At the HSE06+D3(BJ) level, an ultrathin sheet of ReTa2S5Se in Cm (2-layer slab) (remark: doubtful) shows a work function of 6.24 eV. At the PBEsol level, the SnZr2 (101) surface in I4/mcm (4.4-Å-thick slab) shows a surface energy of 1.59 J/m2. According to PBEsol, C_{i}^0 in CrTi4CN4 in R3m (pure-element reservoirs, 40-atom supercell) has a formation energy of 5.48 eV. According to r2SCAN, H_{i}^0 in Rh4ScMg in F-43m (periodic cell with 24 atoms) has a density of states within about 0.4 eV of the Fermi level of 0.694 states/eV per atom. According to PBEsol+DMFT, Cu3Ag3Ru2 in C2/m has a largest lasting moment of a d shell in the paramagnet of 0.409 μB, a largest instantaneous moment of a d shell of 1.618 μB and a mass enhancement of the quasiparticles of 1.324. According to r²SCAN+rVV10, the MoTi4 (100) surface in I4/m (10.7-Å-thick slab) has a surface energy of 2.67 J/m2. At the HSE06 level, a (11-20)-oriented film of In2AuNi (thickness ≈ 8 Å, Ag substituted for the outermost In) shows a work function of 4.39 eV. According to HSE06, the Pt3RuY4 (110) surface in P4/mmm (7.3-Å-thick slab) has a theoretical band gap of 0.00 eV. According to PBEsol, ordered ScSe0.25S0.75 in Cmmm has a density of states within about 0.4 eV of the Fermi level of 0.481 states/eV per atom. According to HSE06, Y_{La} (next to 4 Fe and 10 Sn) in Sn7Fe2La3 in P2/m (sublattice concentration 1/6) has a density of states within about 0.4 eV of the Fermi level of 0.412 states/eV per atom and a spin polarisation near the Fermi level of -34.23 %. According to SCAN, a neutral Pd vacancy in Bi2Pd in Fm-3m (24-atom cell, Pd-rich) (remark: doubtful: it includes the strain energy of another functional's geometry) has a formation energy of 1.14 eV. At the HSE06+D3(BJ) level, AgPS4 in P-1 shows a theoretical widest gap near the Fermi level of 1.229 eV and a theoretical gap between filled and empty levels of 1.229 eV. According to HSE06, the InAuYb (10-10) surface in P-62m (13.5-Å-thick slab) (remark: doubtful: it includes the strain energy of another functional's geometry) has a surface energy of 0.89 J/m2. At the HSE06 level, Ti5Si2N3 in Immm shows a theoretical band gap of 0.00 eV. According to PBEsol, Te_{Hg}^0 in ordered HgS0.5Te0.5 in I-42d (periodic cell with 32 atoms) has a mean outward shift of the defect site's first shell of neighbours of -0.004 Å and a largest shift of a host atom of 0.422 Å. At the r2SCAN level, the Ni4SrP2 (110) surface in Cmmm (14.9-Å-thick slab) shows a density of states within about 0.2 eV of the Fermi level of 0.786 states/eV per atom. According to BEEF-vdW, the Co3RhMn4 (100) surface in I4/mmm (6.1-Å-thick slab) (remark: doubtful: it includes the strain energy of another functional's geometry) has a surface energy of 2.33 J/m2. At the PBEsol level, V_{Hf}^0 (4-fold site) in Hf5Sb3 in Fmmm (32-atom host supercell, Hf-rich regime) shows a formation energy of 1.09 eV. At the HSE06 level, Al_{Si} (site 1 of 3) in MoCo2Si3 in R3m (sublattice concentration 1/12) shows a theoretical widest gap near the Fermi level of 0.418 eV and a theoretical gap between filled and empty levels of 0.000 eV. At the r2SCAN level, Cd_{As} in Cu3AsS4 in P-43m (sublattice concentration 1/4) shows a lattice constant a of 5.279 Å, a mean distance from the doped site to its 4 nearest neighbours of 2.509 Å and a change in volume per atom of 1.153 %. According to MS1, an ultrathin sheet of CuAsO2 in P-1 (layer count 1) (remark: doubtful: it includes the strain energy of another functional's geometry) has a formation energy of -0.84 eV/atom. According to PBEsol, Pd_{Cu} (site 2 of 3) in Al6Cu3NiCo2 in Cm (sublattice concentration 1/9) (remark: doubtful) has a net spin moment of the cell of 1.094 μB and a largest spin moment on one atom of 0.233 μB. At the r2SCAN level, the Zn2HgTe3 (010) surface in Imm2 (6.6-Å-thick slab) shows an electron affinity of 3.72 eV. At the HSE06 level, V_{Zn}^0 in ZnCu6Pt in P4/mmm (periodic cell with 32 atoms) shows a density of states within about 0.4 eV of the Fermi level of 0.214 states/eV per atom.